Computed values

Calculations on a surface Ti atom (bonded to 5 N, and to Si of the adsorbate; level with the adsorbate-free surface's top heavy atom) beside reacted SiMe2Cl2 (split into C2H6ClSi (on Ti) and Cl (on Ti)) on bare TiN(100) surface (adsorbed at an areal density of 0.86/nm²) with PBEsol ΔSCF on r2SCAN+rVV10 geometries (remark: its lab check passed, but had no case like this; its calibration, in a metal, may not carry over; other products may be lower) yield a core-level Ti 2p3/2 binding energy (from the Fermi level, calibrated to one measured line) of 454.71 eV.
Calculations on a surface Ti atom (bonded to 9 Ti, and to Cl and W of the adsorbate; 0.1 Å above the adsorbate-free surface's top heavy atom; one of 2 alike) beside the adsorbed product of the step WCl5 → WCl4* + Cl* on bare Ti(0001) slab (adsorbed at an areal density of 0.84/nm²) with RPBE ΔSCF on r2SCAN+rVV10 geometries (remark: its lab check passed, but had no case like this; the product may have lower forms) yield a core-level Ti 2p3/2 binding energy (from the Fermi level, calibrated to one measured line) of 453.71 eV and a core-level Ti 2p3/2 binding-energy shift (relative to the substrate's own line) of -0.03 eV.
With HSE06 ΔSCF on r2SCAN+rVV10 geometries, we obtain for a surface Ti atom (bonded to 5 O, and to Cl of the adsorbate; 0.7 Å below the adsorbate-free surface's top heavy atom; one of 2 alike) beside intact adsorbed AlCl3 on bare anatase TiO2(101) (coverage 0.86 per nm²) (remark: its lab check passed, but had no case like this; its calibration, in a metal, may not carry over; less sure for a transition metal in a compound) a core-level Ti 2p3/2 binding energy (from the vacuum level of the adsorbate-free surface, calibrated to one measured line) of 463.61 eV.
Calculations on a surface Ti atom (bonded to 8 Si, and to N of the adsorbate; 0.1 Å above the adsorbate-free surface's top heavy atom) beside reacted HfCp(NMe2)3 (split into C6H18HfN3 (on Si and Ti) and C5H5 (on Ti)) on clean C54-TiSi2(001) (adsorbed at an areal density of 0.64/nm²) with r2SCAN ΔSCF on r2SCAN+rVV10 geometries (remark: its lab check passed, but had no case like this; the thin slab distorts; the surface is metastable, as it has a lower form; its calibration, in a metal, may not carry over; other products may be lower) yield a core-level Ti 2p3/2 binding energy (from the Fermi level, calibrated to one measured line) of 453.96 eV.